We ran HSEsol on ordered Sc₀.₇₅Al₀.₂₅N [C2/m, monoclinic] and found that its calculated energy band gap is 1.28 eV. We ran GGA-PBEsol on Ga₂InB₂P₅ [Cm, monoclinic] and found that its lowest Γ-point phonon frequency excluding acoustic modes (imaginary reported as negative) is 61.22 cm^-1.